the gas-phase reaction Pt(CH3)3Cp → Pt(CH3)2 + cyclo[CH(CH3)CHCHCHCH] / optB88-vdW//PBE0-D3(BJ) (remark: the same calculation in ωB97M-V missed its lab check on main-group barriers) / activation enthalpy at 298 K (one step): 178.0 kJ/mol
Os (P63/mmc, hexagonal), vacancy-assisted Co migration, on the Os sublattice, in a pair with one Os vacancy / PBEsol on r2SCAN geometries / magnetic moment of Co (in the lowest state): 0.0 μB
Hf(NMe2)4 adsorbed on amorphous Si3N4 with 4.3 NH2 and 4.3 NH per nm², associative (non-dissociative) adsorption at 0.86 nm⁻² / RPA+rSE@PBEsol//r2SCAN+rVV10 (remark: not checked against measurements; one small patch, and a learned potential made the glass; the surface is metastable, as it has a lower form; a bond of the surface opens) / adsorption energy (negative if bound): -1.73 eV
gaseous Nb(SH)4⁺, singlet, cation of: tetrakis(sulfanyl)niobium / ωB97X-D3(BJ) / shortest Nb-S distance (center to ligand): 2.267 Å / longest Nb-S distance (center to ligand): 2.295 Å / smallest S-Nb-S angle: 106 degrees / largest S-Nb-S angle: 116 degrees
a-InGaZnO4 obtained at a quenching rate of 3 K ps⁻¹, In atom (bonded to 6 O; 3.19 Å from the defect) at interstitial H (charge -1; as a hydroxyl; nearest metals Ga at 2.4 Å, In at 2.5 Å, In at 2.8 Å, In at 3.2 Å and Zn at 3.3 Å) / r2SCAN meta-GGA (remark: such values missed their lab check, which had only other elements; a learned potential made the glass; it may ionize in a larger cell; metals trap two of the electrons, and in HSE06 such forms are almost never as stable as charge +1; includes a lasting rearrangement of the glass; the sign means little, as η is near 1) / quadrupole coupling C_Q of ¹¹⁵In: -125 MHz / field-gradient asymmetry η: 0.91
SiOCN (amorphous, 11 at% H, model formula Si40O40N18C10H14), one Cl2 molecule / transition-state theory on r2SCAN on r2SCAN+rVV10 geometries (remark: not checked against measurements; the glass is a bond-switching model; for the intact gas, which may also react with the glass; may be too low, as a cell with no path isn't counted; uncertain by an order of magnitude or more; a real film may be far more permeable) / log10 of the permeability in mol/(m s Pa) (dilute gas, 200 °C, median over 2 cells): -25.8 / log10 of the permeability in mol/(m s Pa) (dilute gas, 400 °C, median over 2 cells): -22.9
CsCl-type InLa, relaxed using the r2SCAN functional / LAK + Boltzmann transport with a constant mean free path (remark: the same calculation in r2SCAN missed its lab check; the lattice has imaginary phonons at 295 K in one or more functionals; the mean Hall coefficient's sign depends on the scattering that is assumed) / ordinary weak-field Hall coefficient at 295 K (negative if electron-like): 6.22 ×10⁻¹⁰ m³/C
reaction Al(acac)(CH3)* → Al(acac)* + CH3* on Mo(110), acac: acetylacetonate / r2SCAN+rVV10//rev-vdW-DF2 (remark: this method puts whole depositions too far uphill) / reaction energy (each species adsorbed separately): 0.06 eV
reaction of adsorbed H2O with adsorbed I to form adsorbed HI and adsorbed OH on the Al-terminated (001) surface of θ-phase CuAl2 / r2SCAN+rVV10//rev-vdW-DF2 (remark: the same calculation in rev-vdW-DF2 missed its lab check) / activation barrier from the separately adsorbed reactants: 0.76 eV
zinc blende GeSi (F-43m, cubic), Mn_{Si} center, ordered alloy, total magnetic moment 4 μB for q = -1 and 5 μB for q = -2 / HSE06 hybrid DFT / transition level above valence band (-1/-2): 0.67 eV / transition level below conduction band (-1/-2): 0.42 eV
an isolated pair of neutral Ge and Re atoms, lowest electronic state found, relative to the separate atoms / scalar-relativistic Hartree-Fock (remark: not checked against measurements) / interaction energy (0.35 Å apart): 8289.3 eV / interaction energy (0.4 Å apart): 5629.5 eV / interaction energy (0.45 Å apart): 3960.0 eV / interaction energy (0.5 Å apart): 2849.5 eV / interaction energy (0.6 Å apart): 1498.0 eV / interaction energy (0.7 Å apart): 821.1 eV
interstitial O in amorphous In-Ga-Zn oxide (In:Ga:Zn = 3:2:1), at a site where it rests at charge 0 as a peroxide ion, with O bonded to In at 2.35 Å, In at 2.38 Å, In at 2.44 Å, and O bonded to In at 2.13 Å, In at 2.17 Å, In at 2.43 Å / HISS (remark: a learned potential made the glass; not checked against measurements, and a related check on crystals missed; a single hole may be bound too weakly; one site in one model) / transition level below conduction band (0/-1): 1.66 eV / transition level below conduction band (-1/-2): 1.45 eV / transition level above valence band (0/-1): 1.70 eV / transition level above valence band (-1/-2): 1.91 eV
H-covered diamond(111), reaction CH3(g) + H* → CH4(g) (abstraction by a radical) at a surface C atom, 0.88 nm² surface cell / HSE06-D3(BJ)//r2SCAN+rVV10 (remark: r2SCAN+rVV10 missed its lab check on barriers) / activation barrier (from the adsorbed state): 0.38 eV / transition-state energy (relative to the separated reactants): 0.25 eV / reverse barrier (from the adsorbed products): 0.70 eV / overall barrier (largest rise from any state to a later one, desorption included): 0.38 eV
Zr(NMe2)4 adsorbed on Si(100)-(2×1), with one H on each dimer atom, coverage 0.85 per nm², intact / rev-vdW-DF2//r2SCAN+rVV10 (remark: not checked against measurements) / adsorption energy (negative if bound): -0.64 eV
bare TiN(100), reaction Mo(NtBu)2(NMe2)2 → Mo(NtBu)2(NMe2)* + NMe2* (Mo(NtBu)2(NMe2)2 = bis(tert-butylimido)bis(dimethylamido)molybdenum) at a full inhibitor layer of acetylacetone (enol) (bound by Hacac → C5H7O2* + ½ H2; 3.4 per nm²), less one molecule per cell,, 1.78 nm² cell / r2SCAN+rVV10 (remark: not checked against measurements; an unconfirmed saddle) / transition-state energy (relative to the separated reactants): 1.62 eV / activation barrier (from the adsorbed state): 2.46 eV / shift of the transition-state energy by the inhibitor (inhibited less uninhibited surface, each at its best site): 4.64 eV
fluorinated β-Ga2O3(010) (rearranged, terminal + bridging F) with 2.9 HF/nm² adsorbed, 1.37 nm² surface cell / r2SCAN+rVV10 (remark: a rebuilt layer, which a real surface needn't reach) / number of broken back bonds in the cell: 12
hydroxylated monoclinic HfO2(-111), with 2.3 terminal OH and 2.3 bridging OH per nm², N atom (in C6H18HfN3O3; bonded to 2 C and Hf) of the adsorbed product of the step O-Hf(NMe2)3* + O3 → O-Hf(NMe2)2(NMeCH2-OOOH)* (earlier: Hf(NMe2)4 binds at O-H and loses NMe2 as HNMe2), coverage 0.76 per nm² / HSE06 ΔSCF on r2SCAN+rVV10 geometries (remark: its lab check passed, but had no case like this; the product may have lower forms) / core-level N 1s binding energy (from the vacuum level of the adsorbate-free surface, calibrated to one measured line): 402.42 eV
amorphous SiO2 surface with OH at an areal density of 4.1 nm⁻², surface O atom (bonded to Si, and to Si of the adsorbate; 0.4 Å below the adsorbate-free surface's top heavy atom) beside the adsorbed product of the step O-H* + SiMe3(OMe) → O-SiMe2(OMe)* + CH4, at a coverage of 0.69/nm² / r2SCAN on r2SCAN+rVV10 geometries (remark: one small patch, and a learned potential made the glass; the surface is metastable, as it has a lower form; the product may have lower forms) / Bader charge of O (ground state): -1.63 e / Bader charge of O (with the core hole, counting its charge): -0.90 e
aqueous oxidation of the Ge-Ge bond of GeH2(GeH3)-GeH3 (a cluster model of germanium) by H2O2 with NH3, +3 explicit H2O, [preassociated etchant] = 1 M, one-step oxidation / ωB97M-V/C-PCM//B3LYP-D4 (remark: this method missed its lab check; probably too high, as this functional overestimates saddles with a long O-O bond) / Gibbs energy of the transition state relative to the separated reactants (2 Ge-O bonds form, Ge-Ge breaks and O-O breaks, 25 °C): 151.3 kJ/mol
the aqueous equilibrium [CdCl3(H2O)3]⁻ ⇌ [CdCl3(OH)]²⁻ + 2 H2O + H⁺ / LC-ωPBE-D3(BJ)/SMD//B3LYP-D4 with no outer waters and a literature proton hydration energy (remark: the same calculation in ωB97M-V/SMD missed its lab check; the method's mean absolute error on like measurements is 4.1 log units) / pKa at 25 °C: 10.1
amorphous InGaZn4O7 with an amorphous Al2O3 overlayer, Ga atom (bonded to 4 O at 1.83 to 1.88 Å; 3.0 Å into the amorphous InGaZn4O7 from the interface) in a stack / r2SCAN ΔSCF on HSE06 geometries (remark: atoms' shifts narrowly missed their lab check; one small model of the interface) / core-level Ga 2p binding-energy shift (relative to the mean line inside the amorphous InGaZn4O7): 0.14 eV
Te-substituted Si3Ge (P-4m2, 4.17% of the Si sublattice, dopant concentration 1.5×10²¹ cm⁻³), ordered alloy, periodic array of neutral dopants, site beside 2 Si and 2 Ge, at the undoped r2SCAN lattice, site symmetry mm2, no spin-orbit coupling / LAK on r2SCAN geometries (remark: not checked against measurements; another form is close in energy, and other methods may prefer it) / Fermi level above the conduction band edge (undoped host with as many electrons in rigid bands): 0.673 eV / density of states at the Fermi level (undoped host with as many electrons in rigid bands): 9.9e+21 per eV per cm³
Ti adatom overlayer on Si-terminated TiSi2(111) (C54 phase), surface cell area 1.36 nm² / rev-vdW-DF2 (remark: the surface itself rearranges; at best metastable in rev-vdW-DF2; the program warned about an electronic state; may be far too high, as forms that rebuild the surface were set aside) / work function (7.3 per nm²): 3.72 eV / mean Bader charge per adsorbate (7.3 per nm²): 0.89 e / work function (22.0 per nm²): 3.69 eV / mean Bader charge per adsorbate (22.0 per nm²): 0.38 e
one adsorbed Au atom on an Ti(0001) substrate, unreacted with the surface / r2SCAN+rVV10 (remark: this method missed its lab check; the slab's magnetism may be an artefact) / binding energy against the free atom (positive if bound): 4.43 eV